Computed values

When tetragonal In6SnBi (P4/mmm, tetragonal) is calculated with r2SCAN, the V_zz(Sn) is 4.15 ×10²¹ V/m², the asymmetry parameter of the electric field gradient at Sn is 0.00, the V_zz(Bi) is 10.8 ×10²¹ V/m², the asymmetry parameter of the electric field gradient at Bi is 0.00, the absolute value of the nuclear quadrupole coupling constant of bismuth is 110 MHz and the frequency of the uppermost Bi NQR line is 18.3 MHz.
When LaMnZn11 (C2/m) is calculated with r2SCAN, the V_zz(La) is 6.98 ×10²¹ V/m², the asymmetry parameter of the electric field gradient at La is 0.77, the absolute value of the nuclear quadrupole coupling constant of lanthanum is 34.8 MHz, the frequency of the uppermost La NQR line is 6.98 MHz, the V_zz(Mn) is -1.68 ×10²¹ V/m² and the asymmetry parameter of the electric field gradient at Mn is 0.16.
We ran r2SCAN+rVV10 on orthorhombic La3InSe6 (Cmc21, orthorhombic) and found that its V_zz(In) is -5.08 ×10²¹ V/m², its asymmetry parameter of the electric field gradient at In is 0.66, its absolute value of the nuclear quadrupole coupling constant of indium is 94.9 MHz and its frequency of the uppermost In NQR line is 15.2 MHz.
We ran r2SCAN on monoclinic Zn2As2O7 (C2/c, monoclinic) and found that its V_zz(Zn) is 4.99 ×10²¹ V/m², its asymmetry parameter of the electric field gradient at Zn is 0.54, its absolute value of the nuclear quadrupole coupling constant of zinc is 14.7 MHz, its frequency of the uppermost Zn NQR line is 4.20 MHz, its V_zz(As) is 12.7 ×10²¹ V/m² and its asymmetry parameter of the electric field gradient at As is 0.33.
We ran r2SCAN on orthorhombic TaNbBeB (Amm2, orthorhombic) and found that its V_zz(B) is -0.03 ×10²¹ V/m².
We ran r2SCAN on tetragonal Sr2IrSnN (P4/mmm, tetragonal) and found that its V_zz(N) is -5.20 ×10²¹ V/m², its asymmetry parameter of the electric field gradient at N is 0.00, its absolute value of the nuclear quadrupole coupling constant of nitrogen is 2.57 MHz and its frequency of the uppermost N NQR line is 1.93 MHz.
When YSc2Au2 (P4/mbm) is calculated with r2SCAN, the V_zz(Y) is 9.19 ×10²¹ V/m², the asymmetry parameter of the electric field gradient at Y is 0.00, the V_zz(Sc) is 2.45 ×10²¹ V/m², the asymmetry parameter of the electric field gradient at Sc is 0.80, the absolute value of the nuclear quadrupole coupling constant of scandium is 13.0 MHz and the frequency of the uppermost Sc NQR line is 2.60 MHz.
When KCmTe4 (P4/nbm) is calculated with r2SCAN+rVV10, the V_zz(K) is -0.35 ×10²¹ V/m², the asymmetry parameter of the electric field gradient at K is 0.02, the absolute value of the nuclear quadrupole coupling constant of potassium is 0.514 MHz, the frequency of the uppermost K NQR line is 0.257 MHz, the V_zz(Te) is 71.9 ×10²¹ V/m² and the asymmetry parameter of the electric field gradient at Te is 0.20.
When triclinic C17H16O3S (P-1, triclinic) is calculated with r2SCAN+rVV10, the V_zz(S) is 1.23 ×10²¹ V/m², the asymmetry parameter of the electric field gradient at S is 0.71, the absolute value of the nuclear quadrupole coupling constant of sulfur is 2.06 MHz and the frequency of the uppermost S NQR line is 1.11 MHz.
We ran r2SCAN on orthorhombic Nb3O7Cl (Pnma, orthorhombic) and found that its V_zz(Cl) is 10.2 ×10²¹ V/m², its asymmetry parameter of the electric field gradient at Cl is 0.30, its absolute value of the nuclear quadrupole coupling constant of chlorine is 20.1 MHz and its frequency of the uppermost Cl NQR line is 10.2 MHz.
When orthorhombic TlNbV2O8 (Pnma, orthorhombic) is calculated with r2SCAN, the V_zz(Tl) is -5.95 ×10²¹ V/m², the asymmetry parameter of the electric field gradient at Tl is 0.96, the V_zz(Nb) is -2.07 ×10²¹ V/m², the asymmetry parameter of the electric field gradient at Nb is 0.53, the absolute value of the nuclear quadrupole coupling constant of niobium is 16.0 MHz and the frequency of the uppermost Nb NQR line is 2.60 MHz.
We ran r2SCAN on orthorhombic FeCoNi2 (Cmmm, orthorhombic) and found that its V_zz(Fe) is -2.67 ×10²¹ V/m², its asymmetry parameter of the electric field gradient at Fe is 0.84, its V_zz(Co) is 2.63 ×10²¹ V/m², its asymmetry parameter of the electric field gradient at Co is 0.56, its absolute value of the nuclear quadrupole coupling constant of cobalt is 26.7 MHz and its frequency of the uppermost Co NQR line is 5.53 MHz.